With r²SCAN, we obtain for Sr3Mg2Cu2P4 in P-3m1 a density ρ of 3.90 g/cm³, a decomposition energy (negative if stable) of 11 meV per atom and an E_coh of 3.78 eV per atom.
With r2SCAN+rVV10, we obtain for CsNb3S6 in No. 189 a density ρ of 3.89 g/cm³, an E_coh of 5.37 eV per atom and a Fermi-level density of states of 0.52 per eV per atom.
With r²SCAN, we obtain for Ca3Mn5N8 in No. 81 a density ρ of 4.15 g/cm³, a decomposition energy (negative if stable) of 127 meV per atom, an E_coh of 4.48 eV per atom and a Fermi-level density of states of 0.04 per eV per atom.
Calculations on PdTl2Pb in No. 140 with r2SCAN+rVV10 yield a density ρ of 12.06 g/cm³, a decomposition energy (negative if stable) of 36 meV per atom, an E_coh of 3.18 eV per atom and a Fermi-level density of states of 0.41 per eV per atom.
With r²SCAN, we obtain for Tl2Ti4O9 in No. 12 a density ρ of 5.88 g/cm³, a decomposition energy (negative if stable) of 1 meV per atom and an E_coh of 6.07 eV per atom.
With r2SCAN+rVV10, we obtain for RuIrF6 in No. 148 a density ρ of 7.14 g/cm³ and an E_coh of 4.16 eV per atom.
Calculations on KCdTl in Pnma with r²SCAN yield a density ρ of 6.01 g/cm³, a decomposition energy (negative if stable) of 19 meV per atom, an E_coh of 1.48 eV per atom and a Fermi-level density of states of 0.37 per eV per atom.
With r²SCAN, we obtain for CoZn in No. 227 a density ρ of 8.48 g/cm³, an E_coh of 3.06 eV per atom and a Fermi-level density of states of 0.44 per eV per atom.
With r2SCAN+rVV10, we obtain for Rb3CuS2 in No. 167 a density ρ of 3.17 g/cm³, a decomposition energy (negative if stable) of -21 meV per atom and an E_coh of 3.19 eV per atom.
Calculations on RbTaF6 in No. 63 with r²SCAN yield a density ρ of 2.65 g/cm³ and an E_coh of 5.23 eV per atom.
With r2SCAN+U, we obtain for Mn7O8 in I4/mmm a density ρ of 5.08 g/cm³ and a Fermi-level density of states of 0.109 per eV per atom.
Calculations on La2MgZrO6 in No. 12 with r²SCAN yield a density ρ of 6.14 g/cm³, a decomposition energy (negative if stable) of 19 meV per atom and an E_coh of 6.82 eV per atom.
With r²SCAN, we obtain for YNiSi2 in No. 71 a density ρ of 5.23 g/cm³, a decomposition energy (negative if stable) of 91 meV per atom, an E_coh of 5.31 eV per atom and a Fermi-level density of states of 0.36 per eV per atom.
Experiment gives Na2O2 (hexagonal, P-62m) a density of 2.6 g/cm³. Calculations on Na2O2 in No. 71 with PBE yield a density ρ of 2.37 g/cm³ and an E_coh of 3.15 eV per atom.
Calculations on AgPdCrF6 in No. 146 with PBE yield a density ρ of 4.85 g/cm³, a decomposition energy (negative if stable) of 24 meV per atom and an E_coh of 3.67 eV per atom.
Calculations on LiNi2Si2 in P-3m1 with r²SCAN yield a density ρ of 5.04 g/cm³, a decomposition energy (negative if stable) of -11 meV per atom, an E_coh of 4.51 eV per atom and a Fermi-level density of states of 0.26 per eV per atom.
Experiment gives Li2MoO4 (R-3) a density of 3.03 g/cm³ (single crystal). Calculations on Li2MoO4 in Cmcm with PBE yield a density ρ of 3.37 g/cm³, a decomposition energy (negative if stable) of 75 meV per atom and an E_coh of 5.28 eV per atom.
With r2SCAN+rVV10, we obtain for RbVI3 in No. 194 a density ρ of 4.65 g/cm³, a decomposition energy (negative if stable) of 1 meV per atom and an E_coh of 3.22 eV per atom.
Calculations on Na2La3PS4 in No. 166 with r²SCAN yield a density ρ of 3.88 g/cm³, a decomposition energy (negative if stable) of 29 meV per atom and an E_coh of 4.96 eV per atom.
Calculations on HfZrN2 in No. 166 with r²SCAN yield a density ρ of 10.44 g/cm³, an E_coh of 7.33 eV per atom and a Fermi-level density of states of 0.309 per eV per atom.
Calculations on RbGeBr3 in No. 33 with r²SCAN yield a density ρ of 3.69 g/cm³, a decomposition energy (negative if stable) of -12 meV per atom and an E_coh of 2.92 eV per atom.
With rev-vdW-DF2, we obtain for MoSCl in No. 216 a density ρ of 4.78 g/cm³ and a decomposition energy (negative if stable) of -10 meV per atom.
Calculations on Hf3ZrO8 in No. 1 with r²SCAN yield a density ρ of 9.00 g/cm³, a decomposition energy (negative if stable) of 0 meV per atom and an E_coh of 7.75 eV per atom.
In experiments on MnTh2N3 (Immm), the density is 10.796 g/cm³ (U2CrN3 type, X-ray density, X-ray diffraction). Calculations on MnTh2N3 in No. 71 with r²SCAN yield a density ρ of 10.76 g/cm³, a decomposition energy (negative if stable) of -15 meV per atom, an E_coh of 6.48 eV per atom and a Fermi-level density of states of 0.25 per eV per atom.